First-principles data

compound; symmetry; system; theory; remark; result
CH2 at an tellurium site in freestanding monolayer 2H-MoTe2; -; -; r²SCAN+rVV10+SOC; such values missed their lab check; "(0/−) CTL above the VBM 1.12 eV; (0/−) CTL below the CBM -0.08 eV; vacuum-aligned ε(0/-1) -3.83 eV"
4H-SiC; -; substitutional As impurity at the Si site complexed with a substitutional N impurity at the C site, lowest formation energy configuration for each q; r²SCAN; "the pair may not be bound; not checked against measurements"; "(2+/+) CTL above the VBM 1.26 eV; pressure coefficient of ε(+2/+1) − E_V 20 meV/GPa; pressure coefficient of the depth of the (+2/+1) charge transition level below the conduction band edge -17 meV/GPa"
rutile MgF2; P4_2/mnm, tetragonal; substitutional Ir impurity at the Mg site; r²SCAN with HSE06 band edges; "spin-orbit coupling matters here, and is left out; less sure for a partly filled d or f shell; the host's gap may be too narrow"; "(+/0) CTL above the VBM 5.63 eV; (+/0) CTL below the CBM 3.84 eV; (0/−) CTL above the VBM 7.50 eV; (0/−) CTL below the CBM 1.97 eV; (−/2−) CTL above the VBM 8.59 eV; (−/2−) CTL below the CBM 0.88 eV"
zinc-blende CdS; F-43m, cubic; interstitial Au atom; DD-RSH-CAM + a hydrogenic model with r²SCAN's band mass; "a lower state may be missing; spin-orbit coupling matters here, and is left out; less sure for a partly filled d or f shell; this method missed its lab check"; "(+/0) CTL above the VBM 2.65 eV; (+/0) CTL below the CBM 0.03 eV"
ordered GeSe0.75S0.25; P-1, triclinic; substitutional O impurity at the Se site, ordered-alloy cell, site 2i, Ge coordination number 3, mean interatomic distance to these Ge atoms 2.56 Å; DD-RSH-CAM; a charge may not be stable; "(0/2−) CTL above the VBM 1.37 eV; (0/2−) CTL below the CBM 0.04 eV"
wurtzite BeO; P63mc; interstitial Au; HSE; "a lower state may be missing; spin-orbit coupling matters here, and is left out; the carriers may be the host's own; less sure for a partly filled d or f shell; the host's gap may be too narrow; this method missed its lab check"; "(3+/2+) CTL above the VBM 0.86 eV; (3+/2+) CTL below the CBM 8.70 eV; (2+/+) CTL above the VBM 1.72 eV; (2+/+) CTL below the CBM 7.85 eV"
rhombohedral LaAlO3; -; substitutional Nb impurity at the La site; HSE; "less sure for a partly filled d or f shell; r2SCAN misplaces the host's 4f levels; the host's gap may be too narrow"; "(2+/+) CTL above the VBM 2.77 eV; (2+/+) CTL below the CBM 2.71 eV; (+/0) CTL above the VBM 3.37 eV; (+/0) CTL below the CBM 2.11 eV; (0/−) CTL above the VBM 4.95 eV; (0/−) CTL below the CBM 0.53 eV"
Si2N2O; Cmc2_1, orthorhombic; O on the N site, spin magnetic moments of 1 and 0 μB in charge states -2 and -3, respectively; DD-r²SCAN; one charge is never the lowest (negative U); "(2−/3−) CTL above the VBM 7.02 eV; (2−/3−) CTL below the CBM 1.02 eV"
hexagonal La2O3; -; substitutional Hf impurity at the La site complexed with a substitutional Zr impurity at the La site, lowest formation energy configuration for each q; DD-r²SCAN; not checked against measurements; "(2+/0) CTL above the VBM 5.08 eV; pressure coefficient of ε(+2/0) − E_V 11 meV/GPa; pressure coefficient of the depth of the (+2/0) charge transition level below the conduction band edge -8 meV/GPa"
Ir atom dissolved interstitially in amorphous ZrO2; -; averaged over cells with only the lowest-energy site of each counted; r²SCAN+rVV10 on r²SCAN geometries; "not checked against measurements; a learned potential made the glass"; "(3+/+) CTL above the VBM 2.01 eV; (+/−) CTL above the VBM 2.71 eV"
ordered In0.5Al0.5P; P-4m2, tetragonal; substitutional Rh impurity at the Al site; r²SCAN with HSE06 band edges; "less sure for a partly filled d or f shell; a lower state may be missing"; "(+/0) CTL above the VBM 0.60 eV; (+/0) CTL below the CBM 1.66 eV; (0/−) CTL above the VBM 1.19 eV; (0/−) CTL below the CBM 1.07 eV"
ordered Mg0.25Zn0.75Se; P-43m, cubic; interstitial N atom, alloy with ordered site occupancies; r²SCAN with HSE06 band edges; "a lower state may be missing; the host's gap may be too narrow"; "(+/0) CTL above the VBM 0.77 eV; (+/0) CTL below the CBM 1.87 eV; (0/−) CTL above the VBM 1.81 eV; (0/−) CTL below the CBM 0.82 eV"